We ran LAK on r2SCAN geometries on a Zn atom (bonded to 4 O; 3.59 Å from the defect) at an O vacancy (charge +2; the missing O was bonded to 3 In; nearest metals In at 2.3 Å, In at 2.5 Å, In at 2.7 Å, In at 3.2 Å and Ga at 3.5 Å) in a-InGaZnO4 obtained at a quenching rate of 270 K ps⁻¹ (remark: such values missed their lab check; a learned potential made the glass) and found that its QCC C_Q for Zn-67 is 24.6 MHz.
We ran ωB97M-V//ωB97X-D3(BJ) on the gas-phase dissociation AlCl3(AsH3)⁺ (in loosely held pieces) → AlCl2(AsH3) + Cl⁺ (remark: not checked against measurements; DFT may falsely share the charge between the ion's pieces) and found that its ΔE of dissociation at 0 K is 8.52 eV.
When H + RhCl3 → HCl + RhCl2 (abstraction, gas phase) is calculated with PW6B95-D3(BJ)//ωB97X-D3(BJ) (remark: the same calculation in ωB97M-V missed its lab check on activation energies; a ground state's spin is unsure), the H(TS) − H(separated reactants) at 298 K on the quartet path is -166.2 kJ/mol.
When polar orthorhombic (Pca21) HfO2 with Sc on 18.8% of the cation sites and compensating vacancies on 4.69% of the O sites (zero stress, one Hf26Sc6O61 special quasirandom structure (SQS)) is calculated with r2SCAN+rVV10 (remark: the polar phase is strongly distorted; a more distorted form of the stress-free polar phase is lower), the average dynamical charge of Sc, Born (transverse) is 3.93 e, the average dynamical charge of Hf, Born (transverse) is 5.14 e and the average dynamical charge of O, Born (transverse) is -2.58 e.